Computed values

Compound	Space group	System	Functional	Remark	Result
hexagonal La₂O₃	-	complex of a vacancy on the O sublattice and a Si-on-La substitution (V_O–Si_La), charge +2, spin 1/2, on the O site with 6 La at a mean 2.73 Å, about Cs symmetry, nucleus: O with 4 La at 2.35 to 2.45 Å, 2.35 Å from the atom with the most spin	HSE06 hybrid DFT	-	principal ¹⁷O hyperfine value (smallest in size) -5.53 MHz; principal ¹⁷O hyperfine value (middle in size) -5.60 MHz; principal ¹⁷O hyperfine value (largest in size) -8.36 MHz; core-polarization part of the isotropic ¹⁷O hyperfine coupling 0.56 MHz
gas-phase reaction Al(CH3CH(CH3)O)(CH3)2 + Si(OH)3(Si(OH)3) → Al(CH3CH(CH3)O)(Si(OH)3)(CH3) + Si(OH)3(CH3)	-	second reactant: a molecular model of an oxygen vacancy, which is an Si-Si bond; surface modeled: silica	PW6B95-D3(BJ)//ωB97X-D3(BJ)	not checked against measurements; another of the model's groups binds in the highest saddle, which may lie too low; a lower saddle may exist	transition-state enthalpy at 298 K (relative to the separated reactants, singlet path, step 2 of 2) -38.5 kJ/mol
adsorbed HCl splitting into Cl* and H* on the Al/Ir-terminated IrAl (110) facet precovered with 7.8 Cl per nm²	-	1.02 nm² cell	r2SCAN+rVV10//rev-vdW-DF2	the same calculation in rev-vdW-DF2 missed its lab check on clean surfaces' barriers; the barrier may be too high, as the path starts above the reactants' lowest state; the layer rearranges into a higher form than its reference, and a lower one may exist	activation barrier from the adsorbed reactant 0.72 eV; energy of the transition state relative to the gas-phase reactant 0.55 eV
adsorbed Pt monomer at a type-B step (triangular microfacet) on Os(0001)	-	-	transition-state theory on PBEsol with r2SCAN+rVV10's prefactor	the same calculation in r2SCAN+rVV10 missed its lab check on barriers	rate per path of descending the step by a hop (25 °C) 4.9e+06 s⁻¹; rate per path of descending the step by a hop (100 °C) 5.8e+07 s⁻¹; rate per path of descending the step by a hop (250 °C) 9.7e+08 s⁻¹; rate per path of descending the step by a hop (400 °C) 4.6e+09 s⁻¹
W-site Ag in amorphous W₂N	-	mean over sites	PBEsol on r2SCAN geometries	not checked against measurements; a learned potential made the glass; only 1 site gave a value; sites were chosen for an easy hop of the host's atom	activation energy of the vacancy hop relative to W's own (barrier difference less binding) -1.33 eV
otherwise uncovered (2×1) Si(001) with SB steps in the rebonded configuration	-	reaction Cl* + H* → HCl(g) (recombinative desorption) at the two atoms of the upper terrace's last dimer (Ge-Cl and Ge-H), 4.73 nm² cell	transition-state theory on r2SCAN+rVV10	this method missed its lab check on barriers; a structure isn't fully relaxed; the products lie above the transition state; the saddle may be that of another motion; the steps were kept buckled, though a level form with spins is lower in some methods	log10 of the rate constant of crossing the barrier in s⁻¹ (400 °C) 0.8; log10 of the rate constant of crossing the barrier in s⁻¹ (600 °C) 4.0; log10 of the rate constant of crossing the barrier in s⁻¹ (800 °C) 6.0; log10 of the rate constant of crossing the barrier in s⁻¹ (1000 °C) 7.3
hydrogenated amorphous carbon (a-C:H) with 36% H	-	-	DD-PBE0 on r2SCAN+rVV10 cells	the glass is a bond-switching model	theoretical gap with tail states 4.03 eV
entrance-channel complex of the gas-phase RuCl₄ + SiH(CH₃)₃ → RuHCl₃ + SiCl(CH₃)₃ exchange reaction	-	singlet	ωB97M-V//ωB97X-D3(BJ)	not checked against measurements; a ground state's spin is unsure	enthalpy at 298 K relative to the separated reactants -45.5 kJ/mol
beta-Si₃N₄	-	complex of a Si-on-N antisite defect and a B-on-Si substitution (Si_N–B_Si), on the N site with 3 Si neighbours at a mean 1.73 Å, net spin 1 μB at charge +1 and 0 μB at charge 0	HSE06 hybrid DFT	the same atoms are lower as another defect	transition level above valence band (+1/0) 1.68 eV; transition level below conduction band (+1/0) 4.09 eV
third transition state in the aqueous cleavage of the Si-F bond of Si(SiH3)3-F (a cluster model of silicon after a halogen's etch) by water	-	2 further explicit waters, in pure water, associative path; at this point: Si-F breaks and 2 H transfers	B3LYP-D4/C-PCM	-	Si-F distance (bond to the leaving group) 1.945 Å; magnitude of the imaginary frequency 528 cm-1
Mg3CdTe4	P-43m	Bi on Te's site, an ordered alloy	r2SCAN+rVV10 with HSE06 band edges	this method missed its lab check on levels	zero phonon line (electron capture at charge 0) 1.55 eV; relaxation energy (electron capture at charge 0) 0.39 eV; mean phonon energy (electron capture at charge 0) 24 meV; lower bound on the Huang Rhys factor (electron capture at charge 0) 16.3; classical barrier to nonradiative capture (electron capture at charge 0) 0.85 eV; emission width at 300 K (electron capture at charge 0) 0.35 eV
RhSi	P213	cleavage on the (100) plane, B20 structure, cut between atomic planes 1.43 Å apart, with Rh and Si outermost on both sides	r2SCAN meta-GGA	-	density of broken bonds 63.9 per nm²; longitudinal elastic stiffness along the plane's normal 359 GPa